Calculated properties

HSE06 on r²SCAN geometries predicts that an In atom (bonded to 5 O; to 6 O without the defect; 2.39 Å from the defect) at an O vacancy (charge 0; the missing O was bonded to 2 In and 2 Zn; nearest metals Zn at 1.6 Å, In at 1.7 Å, In at 2.4 Å, Zn at 2.4 Å and Zn at 3.7 Å) in amorphous InGaZnO_x (In/Ga/Zn molar ratio 2/1/3) (remark: such values missed their lab check, which had only other elements; a learned potential made the glass) has a quadrupole coupling C_Q of ¹¹⁵In of -147 MHz.

r²SCAN predicts that an In atom (bonded to 6 O at 2.10 to 2.40 Å) in amorphous indium-zinc oxide (1:2 In:Zn) (defect-free, quenched sample 2) (remark: such values missed their lab check, which had only other elements; a learned potential made the glass) has a quadrupole coupling C_Q of ¹¹⁵In of -221 MHz and a field-gradient asymmetry η of 0.86.

LAK on r²SCAN geometries gives an In atom (bonded to 6 O; 2.75 Å from the defect) at interstitial H (charge +1; as a hydroxyl; nearest metals Zn at 2.3 Å, In at 2.5 Å, Zn at 2.6 Å, In at 2.6 Å and In at 2.8 Å) in amorphous InGaZnO_x (In/Ga/Zn molar ratio 2/2/1) (remark: such values missed their lab check, which had only other elements; a learned potential made the glass) a quadrupole coupling C_Q of ¹¹⁵In of -187 MHz.

r²SCAN with semicore states predicts that an In atom (bonded to 5 O at 2.06 to 2.29 Å) in amorphous In2O3 (defect-free, quenched sample 1) (remark: such values missed their lab check, which had only other elements; a learned potential made the glass) has a quadrupole coupling C_Q of ¹¹⁵In of 413 MHz.

r²SCAN predicts that an In atom (bonded to 5 O at 2.01 to 2.28 Å) in InGaZnO4 (amorphous) (defect-free, quenched sample 2) (remark: such values missed their lab check, which had only other elements; a learned potential made the glass; the sign means little, as η is near 1) has a quadrupole coupling C_Q of ¹¹⁵In of -207 MHz and a field-gradient asymmetry η of 0.90.

LAK on r²SCAN geometries predicts that an In atom (bonded to 6 O; 3.27 Å from the defect) at interstitial H (charge -1; as H on metal; nearest metals Ga at 1.8 Å, In at 2.0 Å, Zn at 2.4 Å, In at 2.5 Å and Ga at 2.8 Å) in amorphous InGaZnO_x (In/Ga/Zn molar ratio 3/2/1) (remark: such values missed their lab check, which had only other elements; a learned potential made the glass; usually not the lowest form at this charge; includes a lasting rearrangement of the glass) has a quadrupole coupling C_Q of ¹¹⁵In of 261 MHz.

HSE06 on r²SCAN geometries predicts that an In atom (bonded to 6 O at 2.12 to 2.25 Å) in amorphous In-Ga oxide (In:Ga = 3:1) (defect-free, quenched sample 4) (remark: such values missed their lab check, which had only other elements; a learned potential made the glass) has a quadrupole coupling C_Q of ¹¹⁵In of 183 MHz.

r²SCAN predicts that an In atom (bonded to 5 O; 3.93 Å from the defect) at an O vacancy (charge +2; the missing O was bonded to 3 In; nearest metals In at 2.2 Å, In at 2.2 Å, In at 2.7 Å, In at 3.4 Å and In at 3.6 Å) in amorphous InGaZnO_x (In/Ga/Zn molar ratio 3/1/1) (remark: such values missed their lab check, which had only other elements; a learned potential made the glass; includes a lasting rearrangement of the glass) has a quadrupole coupling C_Q of ¹¹⁵In of 284 MHz and a field-gradient asymmetry η of 0.55.

HSE06 on r²SCAN geometries predicts that an In atom (bonded to 5 O; 3.34 Å from the defect) at an O vacancy holding two H (charge +2; as one H on metal and a hydroxyl; the missing O was bonded to 3 In; nearest metals In at 2.0 Å, In at 2.3 Å, In at 2.6 Å, In at 2.9 Å and In at 3.3 Å) in amorphous InGaZnO_x (In/Ga/Zn molar ratio 5/1/6) (remark: such values missed their lab check, which had only other elements; a learned potential made the glass) has a quadrupole coupling C_Q of ¹¹⁵In of -129 MHz.

HSE06 on r²SCAN geometries predicts that an In atom (bonded to 6 O at 2.13 to 2.40 Å) in amorphous InGaZnO_x (In/Ga/Zn molar ratio 1/1/2) (defect-free, quenched sample 2) (remark: such values missed their lab check, which had only other elements; a learned potential made the glass; the sign means little, as η is near 1) has a quadrupole coupling C_Q of ¹¹⁵In of 199 MHz.

HSE06 on r²SCAN geometries gives an In atom (bonded to 6 O at 2.06 to 2.32 Å) in amorphous InGaZnO_x (In/Ga/Zn molar ratio 4/2/3) (defect-free, quenched sample 3) (remark: such values missed their lab check, which had only other elements; a learned potential made the glass) a quadrupole coupling C_Q of ¹¹⁵In of -313 MHz.

r²SCAN with semicore states predicts that an In atom (bonded to 5 O at 2.02 to 2.23 Å) in amorphous InGaZnO_x (In/Ga/Zn molar ratio 10/1/1) (defect-free, quenched sample 1) (remark: such values missed their lab check, which had only other elements; a learned potential made the glass) has a quadrupole coupling C_Q of ¹¹⁵In of 202 MHz.

r²SCAN gives an In atom (bonded to 6 O; 2.79 Å from the defect) at interstitial H (charge -1; as a hydroxyl; nearest metals Ga at 2.4 Å, Zn at 2.6 Å, In at 2.8 Å, In at 2.9 Å and Ga at 3.2 Å) in amorphous InGaZnO_x (In/Ga/Zn molar ratio 1/4/1) (remark: such values missed their lab check, which had only other elements; a learned potential made the glass; metals trap two of the electrons, and in HSE06 such forms are almost never as stable as charge +1; the sign means little, as η is near 1) a quadrupole coupling C_Q of ¹¹⁵In of 128 MHz and a field-gradient asymmetry η of 0.92.

r²SCAN predicts that an In atom (bonded to 6 O; 2.68 Å from the defect) at interstitial H (charge +1; as a hydroxyl; nearest metals Ga at 2.4 Å, In at 2.5 Å, Ga at 2.6 Å, In at 2.7 Å and Ga at 2.8 Å) in amorphous indium-gallium oxide (1:2 In:Ga) (remark: such values missed their lab check, which had only other elements; a learned potential made the glass; the sign means little, as η is near 1) has a quadrupole coupling C_Q of ¹¹⁵In of 168 MHz and a field-gradient asymmetry η of 0.94.

HSE06 on r²SCAN geometries predicts that an In atom (bonded to 5 O; 3.74 Å from the defect) at an O vacancy (charge +2; the missing O was bonded to 1 In, 1 Ga and 1 Zn; nearest metals Zn at 2.3 Å, Ga at 2.7 Å, In at 3.0 Å, In at 3.1 Å and Ga at 3.4 Å) in amorphous InGaZnO_x (In/Ga/Zn molar ratio 2/1/2) (remark: such values missed their lab check, which had only other elements; a learned potential made the glass) has a quadrupole coupling C_Q of ¹¹⁵In of 284 MHz.

HSE06 on r²SCAN geometries gives an In atom (bonded to 5 O; to 6 O without the defect; 2.46 Å from the defect) at an O vacancy holding one H (charge -1; as H on metal; the missing O was bonded to 2 In, 1 Ga and 1 Zn; nearest metals Zn at 1.8 Å, In at 1.8 Å, Zn at 2.5 Å, In at 2.7 Å and In at 3.5 Å) in amorphous In-Ga-Zn oxide (In:Ga:Zn = 4:1:1) (remark: such values missed their lab check, which had only other elements; a learned potential made the glass; it may ionize in a larger cell; metals trap two of the electrons, and in HSE06 such forms are almost never as stable as charge +1) a quadrupole coupling C_Q of ¹¹⁵In of 320 MHz.

LAK on r²SCAN geometries predicts that an In atom (bonded to 4 O; to 5 O without the defect; 1.87 Å from the defect) at an O vacancy (charge 0; the missing O was bonded to 4 In; nearest metals In at 1.7 Å, In at 1.9 Å, In at 2.1 Å, In at 2.6 Å and Zn at 3.2 Å) in amorphous InGaZnO_x (In/Ga/Zn molar ratio 5/1/3) (remark: such values missed their lab check, which had only other elements; a learned potential made the glass; it may ionize in a larger cell) has a quadrupole coupling C_Q of ¹¹⁵In of 313 MHz.

r²SCAN with semicore states predicts that an In atom (bonded to 5 O at 2.15 to 2.18 Å) in amorphous InGaZnO_x (In/Ga/Zn molar ratio 1/2/1) (defect-free, quenched sample 4) (remark: such values missed their lab check, which had only other elements; a learned potential made the glass) has a quadrupole coupling C_Q of ¹¹⁵In of 260 MHz.

HSE06 on r²SCAN geometries predicts that an In atom (neighbours O at 2.05, 2.06, 2.13 and 2.14 Å; H at 1.92 Å; nearest metal Zn at 3.06 Å; 1.92 Å from the defect) at an O vacancy holding two H (charge +2; as one H on metal and a hydroxyl; the missing O was bonded to 3 In; nearest metals In at 2.1 Å, In at 2.1 Å, In at 2.3 Å, In at 3.4 Å and In at 3.6 Å) in amorphous indium-zinc oxide (5:1 In:Zn) (remark: such values missed their lab check, which had only other elements; a learned potential made the glass; includes a lasting rearrangement of the glass) has a quadrupole coupling C_Q of ¹¹⁵In of 125 MHz and a field-gradient asymmetry η of 0.79.

LAK on r²SCAN geometries gives an In atom (bonded to 6 O; to 5 O without the defect; 2.64 Å from the defect) at interstitial H (charge +1; as a hydroxyl; nearest metals In at 2.6 Å, In at 2.6 Å, In at 2.7 Å, Ga at 2.8 Å and Ga at 2.9 Å) in amorphous InGaZnO_x (In/Ga/Zn molar ratio 3/1/2) (remark: such values missed their lab check, which had only other elements; a learned potential made the glass) a quadrupole coupling C_Q of ¹¹⁵In of 158 MHz.

r²SCAN gives an In atom (bonded to 6 O at 2.09 to 2.58 Å) in amorphous InGaZnO_x (In/Ga/Zn molar ratio 2/1/1) (defect-free, quenched sample 7) (remark: such values missed their lab check, which had only other elements; a learned potential made the glass) a quadrupole coupling C_Q of ¹¹⁵In of 140 MHz and a field-gradient asymmetry η of 0.60.

r²SCAN predicts that an In atom (bonded to 6 O; 3.89 Å from the defect) at an O vacancy holding two H (charge +2; as one H on metal and a hydroxyl; the missing O was bonded to 2 In and 1 Ga; nearest metals Ga at 1.9 Å, In at 2.1 Å, In at 2.2 Å, Ga at 3.2 Å and Ga at 3.2 Å) in amorphous InGaZnO_x (In/Ga/Zn molar ratio 1/3/2) (remark: such values missed their lab check, which had only other elements; a learned potential made the glass) has a quadrupole coupling C_Q of ¹¹⁵In of -266 MHz and a field-gradient asymmetry η of 0.73.

r²SCAN gives an In atom (bonded to 5 O; to 6 O without the defect; 2.33 Å from the defect) at an O vacancy (charge 0; the missing O was bonded to 1 In and 2 Ga; nearest metals Ga at 1.5 Å, Ga at 1.6 Å, In at 2.3 Å, In at 3.5 Å and Ga at 3.6 Å) in amorphous indium-gallium oxide (1:1 In:Ga) (remark: such values missed their lab check, which had only other elements; a learned potential made the glass; includes a lasting rearrangement of the glass) a quadrupole coupling C_Q of ¹¹⁵In of 317 MHz and a field-gradient asymmetry η of 0.40.